1. Mg6CdZnO8 (space group P4/mmm): DFT-r2SCAN Mg phonon band center 319 cm-1, Cd phonon band center 175 cm-1, Zn phonon band center 170 cm-1, O phonon band center 408 cm-1